interstitial O in a stack of amorphous HfO2 sandwiched between TiN(001) electrodes, 9.0 Å from the outer electrode plane, interface 1, amorphous HfO2 region, 8.6×10¹³ per cm²
functional: HSE06
remark: one site in one model; includes a wider rearrangement of the stack; a lone defect's would differ; only one void was searched; not checked against measurements
ΔE_f at the gate-electrode Fermi level, O2 molecules as reference: -3.51 eV

amorphous oxide with a metal composition of In:Ga:Zn = 2:2:1, O atom (bonded to 1 In and 2 Ga; 3.12 Å from the defect) at interstitial H (charge +1; as a hydroxyl; nearest metals Ga at 2.3 Å, Ga at 2.5 Å, Ga at 2.6 Å, In at 2.7 Å and In at 3.5 Å)
functional: HSE06 on r2SCAN geometries
remark: such values missed their lab check; a learned potential made the glass; includes a lasting rearrangement of the glass
C_Q (e²qQ/h) of ¹⁷O: 5.21 MHz

amorphous oxide with a metal composition of In:Ga:Zn = 2:3:1, O atom (of a hydroxyl; neighbours Ga at 1.85 Å (which has 4 O), In at 2.21 Å (6 O); H at 1.000 Å; 1.0 Å from the defect) at interstitial H (charge +1; as a hydroxyl; nearest metals Ga at 2.4 Å, In at 2.6 Å, In at 2.9 Å, Zn at 3.0 Å and Ga at 3.1 Å)
functional: r2SCAN ΔSCF
remark: a learned potential made the glass; includes a lasting rearrangement of the glass; without the cell's charged background, about 0.2 eV higher per unit of positive charge
core-electron binding energy shift ΔCEBE of O 1s from the O mean in the defect-free film: 1.06 eV

bixbyite yttrium(III) oxide, silicon substitutional on oxygen
functional: G₀W₀@r2SCAN + r2SCAN relaxation energies
remark: an unsure finite-size correction; the host's gap may be too narrow; the carriers probably lie mostly on the host's atoms; not converged with the cell's size; not checked against measurements
E(4+/3+) - E_VBM: 3.58 eV

the reaction CoCp2* → Co(Cp)* + (Cp)* on Al/Co-terminated CoAl(110)
functional: harmonic transition-state theory on RPBE//rev-vdW-DF2
remark: may include the slab's own magnetism; the saddle has no imaginary mode on a rigid slab; DFT didn't follow the whole path
log₁₀(k_−1/s⁻¹), reverse step, per site with θ = 1 for each reacting adsorbate, T = 300 °C: -6.6

reaction (Cp)* → CHCHCHCHCH* on Co/Si-terminated CoSi(100)
functional: RPBE//rev-vdW-DF2
remark: not checked against measurements
reaction energy relative to isolated adsorbed species, without coadsorbate interactions: 0.38 eV

Al2O3 on (001)-oriented Si, O atom (bonded to 1 Si at 1.61 Å and 1 Al at 1.69 Å with an angle of 145°; 0.5 Å into the amorphous Al2O3 from the interface) in a stack
functional: PBEsol ΔSCF on HSE06 geometries
remark: atoms' shifts narrowly missed their lab check; one small model of the interface
O 1s binding energy shift relative to the average inside the amorphous Al2O3: -0.83 eV
initial-state O 1s core-level shift with respect to the average line position inside the a-Al2O3: -0.32 eV
screening contribution to the O 1s binding energy shift relative to the average in the amorphous Al2O3 interior: -0.51 eV

an isolated pair of neutral Ar and Sr atoms, lowest electronic state found, head-on collision, by centre-of-mass energy
functional: scalar-relativistic ωB97M-V
remark: not checked against measurements
internuclear separation at closest approach for E = 1 eV: 2.500 angstrom
internuclear separation at closest approach for E = 3 eV: 2.147 angstrom
internuclear separation at closest approach for E = 10 eV: 1.788 angstrom
internuclear separation at closest approach for E = 30 eV: 1.454 angstrom
internuclear separation at closest approach for E = 100 eV: 1.094 angstrom
internuclear separation at closest approach for E = 300 eV: 0.809 angstrom

bond scission of adsorbed AlH(CH3)F that gives AlHF* and CH3* on the Al-terminated (110) surface of Al3Ta
functional: rev-vdW-DF2
remark: this method missed its lab check
energy barrier for the surface reaction from the adsorbed initial state: 0.87 eV
transition-state energy referenced to the vapor-phase reactant: -1.15 eV

niobium at the coincidence-lattice interface of molybdenum (110) with the nitrogen-terminated (111) face of TiN, substitutional at the Mo site under greatest compression, 0.98 nm² per solute, 14:13 supercell matching, rotation 0.8°, in-plane strain in TiN of 0.2% and -2.7%
functional: r2SCAN
remark: not checked against measurements; an idealized interface, with no sites tried inside the TiN
segregation energy ΔE_seg from a bulk Mo substitutional site (negative if bound): -0.64 eV

ZrO2 with the tetragonal P42/nmc structure, in-plane lattice fixed to the polar phase's (111) plane at +2% biaxial strain, most stable orientation of this phase
functional: r2SCAN
remark: not checked against measurements
minimum pseudocubic lattice parameter: 5.126 angstrom
middle pseudocubic lattice parameter: 5.126 angstrom
length of the longest pseudocubic cell edge: 5.268 angstrom

V_O near the a-HfO2/a-InGaZnO4 interface, 0.0 Å into the amorphous HfO2 from interface 1, at a site bonded to 2 Hf + 1 In + 1 Zn, Fermi level at the VBM of amorphous InGaZnO4, against O2 molecules
functional: HSE06
remark: one site in one model; includes a wider rearrangement of the stack; not converged with the cell's size; not checked against measurements
ΔE_f, charge state +1: 0.57 eV

SiCl adsorbed on Cu(111), periodic surface cell of 0.9 square nanometres
functional: rev-vdW-DF2
WF at 5.5 per nm²: 5.57 eV
mean Bader charge per adsorbate at 5.5 per nm²: 0.04 e
WF at 6.7 per nm²: 5.70 eV
mean Bader charge per adsorbate at 6.7 per nm²: 0.04 e
WF at 10.0 per nm²: 5.61 eV
mean Bader charge per adsorbate at 10.0 per nm²: 0.06 e

amorphous SiO2 surface bearing 4.1 OH groups per nm², reaction O-SiH(NMe2)2* → O-SiH(NMeCH2)* + HNMe2 (hydrogen transfer between ligands; following O-H* + SiH(NMe2)3 → O-SiH(NMe2)2* + HNMe2; the grafted Si is bonded to one O of the surface), 1.45 nm² simulation cell
functional: r2SCAN+rVV10
remark: not checked against measurements; one patch of a glass that a learned potential made; other bonds change too
barrier for the back reaction of the adsorbed products: 1.10 eV
E_a,overall incl. desorption (largest energy increase from any state to a later one): 2.90 eV

hexafluorobutadiene adsorbed on bare amorphous InGaZnO4, adsorbed as the whole molecule, 0.86 per square nanometre
functional: RPBE-D3//r2SCAN+rVV10
remark: not checked against measurements; one small patch, and a learned potential made the glass; a bond of the surface opens
adsorption energy E_ads (negative = exothermic): -2.12 eV

amorphous oxide with a metal composition of In:Ga:Zn = 1:1:2, Ga atom (bonded to 4 O; 2.81 Å from the defect) at an O vacancy holding two H (charge +2; as one H on metal and a hydroxyl; the missing O was bonded to 1 In and 3 Zn; nearest metals Zn at 2.0 Å, Zn at 2.0 Å, In at 2.1 Å, Zn at 2.4 Å and Zn at 3.6 Å)
functional: r2SCAN
remark: not checked against measurements; a learned potential made the glass; without the cell's charged background, about 0.2 eV higher per unit of positive charge; with the core hole its sign may differ
ΔE_B(Ga 1s, initial state) with respect to the pristine-film Ga average: 1.10 eV
ΔE_B(Ga 1s, initial state) with respect to the same site in the defect-free cell: 0.30 eV